Q: What does transition-state theory on r2SCAN+rVV10 give for the reaction HfCp(NMe2)3 → C11H22HfN3* + H* (by C-H scission; HfCp(NMe2)3 = (cyclopentadienyl)tris(dimethylamido)hafnium) at a full inhibitor layer of octylphosphonic acid (bound by OctPO3H2 → PC8H18O3* + ½ H2; 5.4 per nm²) on bare Cu(111) slab (10 Pa gas pressure, 1.48 nm² cell) (remark: not checked against measurements; a surface atom is drawn up, over an unknown barrier; from a constrained structure, not a true saddle; its electronic state is in doubt; the final products' energy is unknown; with estimated vibrations)?
A: The log10 of the net turnover frequency in s⁻¹ at 150 °C, neglecting competing reactions is -52.6, the log10 of the net turnover frequency in s⁻¹ at 250 °C, neglecting competing reactions is -43.1 and the log10 of the net turnover frequency in s⁻¹ at 350 °C, neglecting competing reactions is -36.6.

Q: What does transition-state theory on optB88-vdW//r2SCAN+rVV10 give for the reaction [C10H22Si]H* + RuO4 → [C10H22Si]ORuO2(OH)* at a full inhibitor layer of (dimethylamino)dimethyl(octyl)silane (bound by SiMe2(nOct)(NMe2) + H* → SiC10H23* + C2H7N; 2.8 per nm²), less one molecule per cell, on amorphous SiO$_2$ surface with an OH density of 4.1 nm⁻² (10 Pa gas pressure, 1.45 nm² cell) (remark: not checked against measurements; one patch of a glass that a learned potential made; the reference layer relaxed to a lower form; the slab has a lower form; with estimated vibrations)?
A: The log10 of the net turnover frequency in s⁻¹ at 150 °C, neglecting competing reactions is -4.2, the log10 of the net turnover frequency in s⁻¹ at 250 °C, neglecting competing reactions is -3.7 and the log10 of the net turnover frequency in s⁻¹ at 350 °C, neglecting competing reactions is -4.9.

Q: What does transition-state theory on r2SCAN+rVV10 give for the reaction MoCl5 → MoCl4* + Cl* at a full inhibitor layer of phenol (bound by phenol → C6H5O* + ½ H2; 5.6 per nm²) on pristine TiN(100) (10 Pa gas pressure, 1.78 nm² cell) (remark: not checked against measurements; from a constrained structure, not a true saddle; its electronic state is in doubt; the adsorbed precursor is ionized, so this holds only at about one per cell; the final products' energy is unknown; the top may be a constrained point on the way into the layer; with estimated vibrations)?
A: The log10 of the net turnover frequency in s⁻¹ at 250 °C, neglecting competing reactions is -36.6, the log10 of the net turnover frequency in s⁻¹ at 400 °C, neglecting competing reactions is -28.9 and the log10 of the net turnover frequency in s⁻¹ at 550 °C, neglecting competing reactions is -24.0.

Task: estimate the transition-state theory on r2SCAN+rVV10 result for the reaction Hf(NMe2)4 → HfC8H24N4(H)* (in which the surface's O-H bond parts, with what it took from the surface in brackets; Hf(NMe2)4 = tetrakis(dimethylamido)hafnium) at a full inhibitor layer of butanoic acid (bound by nPrCOOH + OH* → C4H7O2* + H2O; 5.0 per nm²), less one molecule per cell, on amorphous HfO$_2$ surface with an OH density of 6.7 nm⁻² (10 Pa gas pressure, 1.19 nm² cell) (remark: not checked against measurements; a product has no bond to the surface, and might desorb; one patch of a glass that a learned potential made; the product can fall back, so it assumes a further step that takes 1 s; with estimated vibrations).
Answer: log10 of the net turnover frequency in s⁻¹ at 150 °C, neglecting competing reactions -22.2, log10 of the net turnover frequency in s⁻¹ at 250 °C, neglecting competing reactions -21.9 and log10 of the net turnover frequency in s⁻¹ at 350 °C, neglecting competing reactions -21.8

Q: What does rev-vdW-DF2//r2SCAN+rVV10 give for the reaction Hf(MeCp)2Me(OMe) → C14H19HfO* + H* (by C-H scission; Hf(MeCp)2Me(OMe) = methoxo(methyl)bis(methylcyclopentadienyl)hafnium) at a full inhibitor layer of butanethiol (bound by BuSH → C4H9S* + ½ H2; 6.1 per nm²), less one molecule per cell, on bare W(110) slab (supercell area of 1.48 nm²) (remark: not checked against measurements; an unconfirmed saddle; the reference layer relaxed to a lower form)?
A: The energy of the transition state with respect to the separated reactants is 1.73 eV, the E$_a$ from the adsorbed state is 2.36 eV and the change in transition-state energy due to the inhibitor (inhibited − uninhibited, most favorable site on each) is 4.12 eV.

Task: estimate the rev-vdW-DF2//r2SCAN+rVV10 result for the reaction Ru(acac)3 → Ru(acac)2* + acac* (Ru(acac)3 = tris(acetylacetonato)ruthenium) at a full inhibitor layer of bis(dimethylamino)dimethylsilane (bound by SiMe2(NMe2)2 → SiC6H17N2* + ½ H2; 1.9 per nm²) on bare Ru(0001) (1.57 nm² cell) (remark: not checked against measurements; a structure isn't fully relaxed; a surface atom is drawn up, over an unknown barrier; from a constrained structure, not a true saddle).
Answer: energy of the transition state with respect to the separated reactants 4.86 eV, E$_a$ from the adsorbed state 5.80 eV and change in transition-state energy due to the inhibitor (inhibited − uninhibited, most favorable site on each) 7.98 eV

Q: What does transition-state theory on optB88-vdW//r2SCAN+rVV10 give for the reaction Mo(PhEt)2 → Mo(PhEt)* + PhEt* (Mo(PhEt)2 = bis(ethylbenzene)molybdenum) on bare Co(0001) (1.47 nm² cell, gas at 10 Pa) (remark: r2SCAN+rVV10 missed its lab check on sticking probabilities; from a constrained structure, not a true saddle; with estimated vibrations)?
A: The base-10 logarithm of the reverse rate coefficient in s⁻¹ at 250 °C is 0.3.